compound & space group & theory & remark & energy of mixing from ZrMoGe and TiMoGe in the Pnma structure [meV/atom] \\
\hline
monoclinic Mo$_4$Ti$_3$ZrGe$_4$ & Pm & DFT (LDA) & doubtful: it includes the strain energy of another functional's geometry & 10.43 \\
orthorhombic Mo$_2$TiZrGe$_2$ & Pmn2$_1$ & rVV10 & doubtful: it includes the strain energy of another functional's geometry & 11.60 \\